DFT results

- the aqueous conversion of [Mn(CH2N5)(H2O)5]⁺ (octahedral, sextet, ligand bound by 1 ring N) to [Mn(CH2N5)(H2O)4]⁺ (trigonal bipyramidal, sextet, ligand bound by 1 ring N), balanced by liquid water; ligand, in any protonation state: 5-aminotetrazolate: r2SCAN-D4/SMD//B3LYP-D4 with no outer waters (remark: not checked against measurements) standard Gibbs energy change at 25 °C 19.2 kJ/mol
- aqueous conversion of [Cu(HPO4)(H2O)4] (square pyramidal, doublet, ligand bound by 1 phosphoryl O, protonated at phosphoryl O) to [Cu(HPO4)(H2O)4] (octahedral, doublet, ligand bound by 2 phosphoryl O, protonated at phosphoryl O), ligand, in any protonation state: phosphate: ωB97M-V/SMD//B3LYP-D4 with 12 explicit outer waters and a learned potential's vibrations (remark: not checked against measurements; unsure by about 10 kJ/mol) standard Gibbs energy change at 25 °C 4.0 kJ/mol
- aqueous conversion of [La(C2H4O7P2)(H2O)5]⁻ (distorted dodecahedral, singlet, ligand bound by 3 phosphoryl O, protonated at alcohol O) to [La(C2H5O7P2)(OH)(H2O)6]⁻ (capped square antiprismatic, singlet, ligand bound by 2 phosphoryl O, protonated at alcohol O and phosphoryl O), balanced by liquid water; ligand, in any protonation state: 1-hydroxyethane-1,1-diphosphonate: PBE0-D3(BJ)/SMD//B3LYP-D4 with no outer waters (remark: not checked against measurements) standard Gibbs energy change at 25 °C 24.2 kJ/mol
- aqueous conversion of [WO3(C2H4NO2)(OH)]²⁻ (distorted octahedral, singlet, ligand bound by 1 amine N and 1 carboxyl O) to [WO2(C2H4NO2)(OH)3]²⁻ (octahedral, singlet, ligand bound by 1 amine N), balanced by liquid water; ligand, in any protonation state: glycinate: PBE0-D3(BJ)/SMD//B3LYP-D4 with no outer waters (remark: not checked against measurements) standard Gibbs energy change at 25 °C 22.9 kJ/mol
- aqueous conversion of [Fe(C2H7NO)(H2O)4]²⁺ (octahedral, quintet, ligand bound by 1 alcohol OH and 1 amine N, protonated at coordinated alcohol O) to [Fe(C2H7NO)(H2O)5]²⁺ (octahedral, quintet, ligand bound by 1 alcohol OH, protonated at coordinated alcohol O), balanced by liquid water; ligand, in any protonation state: ethanolamine: r2SCAN-D4/SMD//B3LYP-D4 with no outer waters (remark: not checked against measurements) standard Gibbs energy change at 25 °C 17.2 kJ/mol
- aqueous conversion of [Ce(C2H3O2)(OH)(H2O)5]⁺ (distorted dodecahedral, doublet, ligand bound by 2 carboxyl O) to [Ce(C2H3O2)(OH)(H2O)3]⁺ (pentagonal pyramidal, doublet, ligand bound by 2 carboxyl O), balanced by liquid water; ligand, in any protonation state: acetate: ωB97M-V/SMD//B3LYP-D4 with no outer waters (remark: not checked against measurements) standard Gibbs energy change at 25 °C 2.0 kJ/mol
- aqueous conversion of [ReO2(O2)(OH)(H2O)] (roughly octahedral, singlet, ligand bound by 2 O) to [ReO3(HO2)] (tetrahedral, singlet, ligand bound by 1 O, protonated at O), balanced by liquid water; ligand, in any protonation state: peroxide: PBE0-D3(BJ)/SMD//B3LYP-D4 with no outer waters (remark: not checked against measurements) standard Gibbs energy change at 25 °C -10.8 kJ/mol
- aqueous conversion of [Ga(SO3)(H2O)5]⁺ (octahedral, singlet, ligand bound by 1 O) to [Ga(SO3)(H2O)4]⁺ (octahedral, singlet, ligand bound by 2 O), balanced by liquid water; ligand, in any protonation state: sulfite: ωB97M-V/SMD//B3LYP-D4 with no outer waters (remark: not checked against measurements) standard Gibbs energy change at 25 °C 3.2 kJ/mol
- aqueous conversion of [Co(C4H4NO2)(H2O)5]⁺ (octahedral, quartet, ligand bound by 1 amide N) to [Co(C4H4NO2)(H2O)4]⁺ (trigonal bipyramidal, quartet, ligand bound by 1 amide N), balanced by liquid water; ligand, in any protonation state: succinimidate: ωB97M-V/SMD//B3LYP-D4 with no outer waters (remark: not checked against measurements) standard Gibbs energy change at 25 °C 19.5 kJ/mol
- the aqueous conversion of [SiO(H2SiO4)(H3SiO4)(OH)]²⁻ (tetrahedral, singlet, ligand bound by 2 O, protonated at O ×5) to [Si(H2SiO4)2(OH)2]²⁻ (tetrahedral, singlet, ligand bound by 2 O, protonated at O ×4), balanced by liquid water; ligand, in any protonation state: silicate: PBE0-D3(BJ)/SMD//B3LYP-D4 with no outer waters (remark: not checked against measurements) standard Gibbs energy change at 25 °C 10.1 kJ/mol
- the aqueous conversion of [Cd(NH2OH)(H2O)5]²⁺ (octahedral, singlet, ligand bound by 1 amine N, protonated at O on N) to [Cd(NH2OH)(H2O)6]²⁺ (capped trigonal prismatic, singlet, ligand bound by 1 amine N, protonated at O on N), balanced by liquid water; ligand, in any protonation state: hydroxylamine: ωB97M-V/SMD//B3LYP-D4 with 12 explicit outer waters and a learned potential's vibrations (remark: not checked against measurements; unsure by about 10 kJ/mol) standard Gibbs energy change at 25 °C 17.0 kJ/mol
- aqueous conversion of [VO(OH)3] (tetrahedral, singlet) to [VO(OH)3(H2O)] (trigonal bipyramidal, singlet), balanced by liquid water: PBE0-D3(BJ)/SMD//B3LYP-D4 with no outer waters (remark: not checked against measurements) standard Gibbs energy change at 25 °C 20.6 kJ/mol
- aqueous conversion of [YF2(H2O)6]⁺ (dodecahedral, singlet) to [YF2(H2O)5]⁺ (pentagonal bipyramidal, singlet), balanced by liquid water: PBE0-D3(BJ)/SMD//B3LYP-D4 with no outer waters (remark: not checked against measurements) standard Gibbs energy change at 25 °C -4.9 kJ/mol
- aqueous conversion of [Cu(C5H5N)(H2O)2]⁺ (T-shaped, singlet, ligand bound by 1 ring N) to [Cu(C5H5N)(H2O)3]⁺ (tetrahedral, singlet, ligand bound by 1 ring N), balanced by liquid water; ligand, in any protonation state: pyridine: ωB97M-V/SMD//B3LYP-D4 with 12 explicit outer waters and a learned potential's vibrations (remark: not checked against measurements; unsure by about 10 kJ/mol) standard Gibbs energy change at 25 °C 2.0 kJ/mol
- the aqueous conversion of [Co(SO4)(H2O)5] (octahedral, quartet, ligand bound by 1 sulfuryl O) to [Co(SO4)(H2O)4] (octahedral, quartet, ligand bound by 2 sulfuryl O), balanced by liquid water; ligand, in any protonation state: sulfate: ωB97M-V/SMD//B3LYP-D4 with no outer waters (remark: not checked against measurements) standard Gibbs energy change at 25 °C 7.3 kJ/mol
- aqueous conversion of [Hf(C2H5O2)(OH)3(H2O)] (distorted octahedral, singlet, ligand bound by 1 alcohol O and 1 alcohol OH, protonated at coordinated alcohol O) to [Hf(C2H5O2)(OH)3(H2O)2] (octahedral, singlet, ligand bound by 1 alcohol O, protonated at alcohol O), balanced by liquid water; ligand, in any protonation state: ethylene glycol: r2SCAN-D4/SMD//B3LYP-D4 with no outer waters (remark: not checked against measurements) standard Gibbs energy change at 25 °C 4.4 kJ/mol